DFT results

amorphous SiO2 surface with OH at an areal density of 4.1 nm⁻², C atom (in C12H28HfO4; bonded to H, O and 2 C; C-O 1.48 Å, C-C 1.51 Å) of reacted Hf(OiPr)4 (split into C9H21HfO3 (on O) and C3H7O (on Si)), 0.34 nm⁻² coverage by r²SCAN+rVV10 (remark: one small patch, and a learned potential made the glass; the surface is metastable, as it has a lower form; other products may be lower) -> C–H bond length 1.09 angstrom, Δz above the uppermost heavy atom of the adsorbate-free surface 0.9 angstrom
H_fcc/Ru(0001) at θ_H = 1, C atom (in a molecule with no bond to the surface; bonded to 2 H, C and S) of intact adsorbed HexSH, 0.99 nm⁻² coverage by r²SCAN+rVV10 -> C–H bond length 1.09 angstrom, r(C-C) 1.52 angstrom, C–S bond length 1.82 angstrom, Δz above the uppermost heavy atom of the adsorbate-free surface 4.0 angstrom